{"compound": "TaRhCuNi3", "space_group": "R3m", "method": "WC", "calculated bandgap energy [eV]": 0.00}
{"compound": "HfRh2AsP", "space_group": "P3m1", "system": "1 + 1 superlattice", "method": "RPA@r²SCAN", "formation enthalpy [eV per atom]": -0.75}
{"compound": "La2CuAuIn2Ga4", "space_group": "Pmm2", "system": "2 + 2 superlattice", "method": "r2SCAN", "D(E) averaged from about 0.4 eV below to about 0.4 eV above E_F [states/eV per atom]": 0.291}
{"compound": "hexagonal Ir3Nb", "space_group": "#194", "method": "HSE12", "D(E) averaged from about 0.4 eV below to about 0.4 eV above E_F [states/eV per atom]": 0.244}
{"compound": "K2AgF5", "space_group": "P4/mmm", "method": "r2SCAN", "volume per atom [Å³/atom]": 17.8}
{"compound": "tetragonal PdNbTa", "space_group": "#127", "system": "SL with (m, n) = (1, 1)", "method": "PBEsol", "optical reflectance for 589 nm light [%]": 62.05, "589 nm refractive index": 3.194, "193 nm refractive index": 1.338, "193 nm extinction coefficient": 2.167}
{"compound": "Ir3PtCo2", "space_group": "P3m1", "method": "HSE06", "calculated bandgap energy [eV]": 0.00}
{"compound": "tetragonal LiEuTeF", "space_group": "#129", "method": "PBEsol0", "maximum atom-resolved spin moment [μB]": 6.861}
{"compound": "monoclinic BiBa2SbO6", "space_group": "#8", "system": "SL with (m, n) = (2, 2)", "method": "r2SCAN", "average electron effective mass [m₀]": 0.27}
{"compound": "orthorhombic Sn2Ag3Cu3", "space_group": "#25", "system": "SL with (m, n) = (1, 1)", "method": "PBEsol", "volume per atom [Å³/atom]": 16.1}
{"compound": "orthorhombic HgCdAs2P2", "space_group": "#21", "system": "SL with (m, n) = (2, 2)", "method": "r2SCAN", "mass density [g/cm³]": 6.021, "average nearest-neighbour interatomic distance [angstrom]": 2.398, "lattice constant a [angstrom]": 11.18, "unit-cell parameter b [angstrom]": 11.19, "length of lattice vector c [angstrom]": 4.630, "average distance from As to its 4 nearest neighbors [angstrom]": 2.548}
{"compound": "hexagonal CrMnS4", "space_group": "#187", "system": "SL with (m, n) = (1, 1)", "method": "PBEsol+DMFT", "largest persistent d-electron local moment in the paramagnet [μB]": 1.344, "largest instantaneous d-shell magnetic moment [μB]": 2.257, "QP mass enhancement": 2.936}
{"compound": "orthorhombic Sn2MgCaO6", "space_group": "#38", "system": "SL with (m, n) = (1, 1)", "method": "r2SCAN", "formation enthalpy [eV per atom]": -2.30}
{"compound": "trigonal Cu4YLaLi2P4", "space_group": "#164", "system": "SL with (m, n) = (1, 1)", "method": "SCAN", "calculated bandgap energy [eV]": 0.00}
{"compound": "orthorhombic CuLiSr2P2", "space_group": "#25", "system": "SL with (m, n) = (1, 1)", "method": "PET-OMat-S (machine-learned potential)", "volume per atom [Å³/atom]": 21.8}
{"compound": "RbKAgP", "space_group": "Ama2", "method": "HSE06", "average electron effective mass [m₀]": 0.47}